Simulation summary

Task: estimate the r2SCAN meta-GGA result for Au2 La5(20-1) (C2/c).
Answer: electron work function 3.02 eV

Task: estimate the DFT (PBEsol) result for La3 Si1(111) (P4_2/n).
Answer: electron work function 2.88 eV

Q: What does r2SCAN meta-GGA give for TiNiSi-type TiPtGe(100)?
A: The electron work function is 3.66 eV.

Q: What does r2SCAN meta-GGA give for the (010) surface of V6O11 (P-1)?
A: The electron work function is 4.77 eV.

Task: estimate the r2SCAN meta-GGA result for Ag1 La1 Ni1(131) (Cmcm) (without spin polarization).
Answer: electron work function 3.00 eV

Task: estimate the r2SCAN meta-GGA result for Fe2 Lu1 Si2(103) (I4/mmm).
Answer: electron work function 4.07 eV

Task: estimate the r2SCAN meta-GGA result for C1 Zr2(01-13) (P-3m1).
Answer: electron work function 3.30 eV

Q: What does r2SCAN meta-GGA give for Rh1 Ru1 Sc2(311) (Fm-3m)?
A: The electron work function is 3.48 eV.

Q: What does r2SCAN meta-GGA give for the (210) surface of Tm3CdN (Pm-3m)?
A: The electron work function is 2.97 eV.

Task: estimate the r2SCAN meta-GGA result for the (51-1) surface of Pd8CuAu2 (C2/m).
Answer: electron work function 5.21 eV

Q: What does r2SCAN meta-GGA give for the (112) surface of Pd3Cu3Ga2 (Pmmm)?
A: The electron work function is 4.81 eV.

Q: What does r2SCAN+rVV10 give for In2 Pd3 Sr1(20-21) (P6/mmm)?
A: The electron work function is 3.91 eV.

Task: estimate the r2SCAN+rVV10 result for K2 Si1(01-15) (R-3m).
Answer: electron work function 2.11 eV

Q: What does r2SCAN meta-GGA give for the (10-3) surface of La2Pt4B (P21/m)?
A: The electron work function is 3.62 eV.

Task: estimate the r2SCAN meta-GGA result for Ge4 Ti3 Zr2(111) (Pnma).
Answer: electron work function 4.16 eV

Task: estimate the r2SCAN meta-GGA result for La4 O2 Si1(010) (Cmcm).
Answer: electron work function 2.58 eV

Q: What does vdW-DF3-opt2 give for Nb1 S4 Se2 Ta2(001) (Cmcm)?
A: The electron work function is 6.03 eV.

Q: What does r2SCAN meta-GGA give for Mn2 Pd3(401) (Cmmm)?
A: The electron work function is 4.19 eV.

Q: What does r2SCAN+D4 give for body-centered cubic Nb(100)?
A: The electron work function is 3.54 eV.
When the (100) surface of Nb (Im-3m) is measured, the work function is 4.02 eV (single crystal, (100) face).

Task: estimate the DFT (PBEsol) result for the (061) surface of YGe2 (Cmmm).
Answer: electron work function 4.26 eV

Q: What does r2SCAN meta-GGA give for the (131) surface of Ti3MoRe2 (Cmmm)?
A: The electron work function is 4.63 eV.

Q: What does r2SCAN meta-GGA give for B6 Th1(111) (Pm-3m)?
A: The electron work function is 3.47 eV.
Measurements on B6 Th1 (Pm-3m) find a work function of 2.9 eV (thermionic).

Task: estimate the r2SCAN meta-GGA result for C1 Ge1 Ta3(130) (Cmcm).
Answer: electron work function 4.23 eV

Task: estimate the DFT (PBEsol) result for Cu3 Ir1 Mg2(21-31) (R-3m).
Answer: electron work function 4.06 eV